{"compound": "ordered Ga0.6Al0.4P0.8As0.2(010)", "space_group": "Cm", "system": "3.9 Å thick film", "method": "HSE06@PBE", "computed bandgap energy [eV]": 2.67}
{"compound": "TiSnO4(100)", "space_group": "I-4m2", "system": "7.6 Å thick film", "method": "DFT-LDA", "computed minimum direct band gap [eV]": 3.185}
{"compound": "ordered Ga0.5Al0.5N(100)", "space_group": "Pmn21", "system": "4.7 Å thick film", "method": "HSE06@PBE", "ionization potential (IP) [eV]": 6.34}
{"compound": "ZnSnAsSb", "space_group": "R3m", "system": "(11-20) surface, 8.5 Å film", "method": "r2SCAN+SOC", "remark": "doubtful: it includes the strain energy of another functional's geometry", "γ_surf [J/m2]": 0.53}
{"compound": "Cu2TlTe2", "space_group": "I4/mmm", "system": "(100) surface, 3.9 Å film", "method": "DFT (PBEsol)", "mean NN distance [angstrom]": 2.591, "slab thickness between the outermost nuclei [angstrom]": 2.025, "shortest interatomic distance d_min [angstrom]": 2.321}
{"compound": "cubic CsO4Cl(110)", "system": "11.4 Å thick film", "method": "PBE0@PBE", "remark": "doubtful: the cells may differ in a second way, such as a distortion that only some of them made, so their differences needn't come from the stated change", "ionization potential (IP) [eV]": 8.50}
{"compound": "NaAlAsI", "space_group": "Fmmm", "system": "with +1% equibiaxial strain parallel to (010) in the ordered crystal's frame", "method": "AM05", "computed widest DOS gap near the Fermi level EF [eV]": 1.048, "computed electronic gap between occupied and empty levels [eV]": 1.048}
{"compound": "rock-salt hafnium mononitride(110)", "system": "12.7 Å thick film", "method": "r2SCAN+SOC", "N(E) within ~0.2 eV of EF [states/eV per atom]": 0.423}
{"compound": "ordered Ge0.625Si0.375", "space_group": "P3m1", "system": "neutral germanium-on-silicon antisite (site 2 of 3), 32-site supercell, μ_Si at the Si-rich limit", "method": "DFT (PBE)", "E_f [eV]": -0.12}
{"compound": "ordered Sn0.5Ge0.5", "space_group": "P63mc", "system": "substitutional antimony on the germanium site, 1 out of 18", "method": "PET-OMAD-S (machine-learned potential)", "ΔE_sub [eV]": 0.07}
{"compound": "HfSnSiGeO8", "space_group": "I-4m2", "system": "neutral O vacancy (3-fold site), 24-atom cell", "method": "HSE06@PBE", "computed widest DOS gap near the Fermi level EF [eV]": 2.123, "computed electronic gap between occupied and empty levels [eV]": 2.123}
{"compound": "SnGeO2", "space_group": "P4/nmm", "system": "N substituting for O (next to 4 Ge), 1 in 16", "method": "SevenNet-0 (machine-learned potential)", "remark": "doubtful: it includes the strain energy of another functional's geometry", "ΔE_sub [eV]": 3.03}
{"compound": "rock-salt zinc(II) oxide(001)", "space_group": "Fm-3m", "system": "10.7 Å thick film", "method": "PW91", "EA [eV]": 4.29, "measured": "ZnO (P63mc): electron affinity 4.35 eV (approximate)"}
{"compound": "niobium tetratelluride (NbTe4)", "space_group": "P4/mcc", "system": "(110) surface plane, 18.4 Å thick film", "method": "DFT (PBEsol)", "computed bandgap energy [eV]": 0.00, "measured": "bulk NbTe4 (P4/mcc): band gap 0 eV (metallic, no gap)"}
{"compound": "Cd3F2BrCl3", "space_group": "Fmm2", "method": "DFT (PBEsol)", "remark": "doubtful: the cell and its end members may not have kept one structure", "mixing enthalpy with respect to I4/mmm Cd3F2Br4 and I4/mmm Cd3F2Cl4 [meV atom⁻¹]": 0.370}
{"compound": "CoNiSi2", "space_group": "P21", "system": "(001) surface, 13.3 Å film", "method": "PW91", "remark": "doubtful: it includes the strain energy of another functional's geometry", "γ_surf [J/m2]": 1.25}